Calculated properties

An O atom (bonded to 2 In, 1 Ga and 1 Zn; 3.14 Å from the defect) at an O vacancy holding one H (charge +1; as H on metal; the missing O was bonded to 3 In; nearest metals In at 1.9 Å, In at 2.2 Å, In at 2.3 Å, Ga at 2.9 Å and Ga at 3.5 Å) in a-InGaZnO4 obtained at a quenching rate of 3 K ps⁻¹ was studied in r2SCAN (remark: such values missed their lab check; a learned potential made the glass), where its ¹⁷O quadrupole coupling constant (C_Q) equals 1.58 MHz and its ηQ equals 0.74.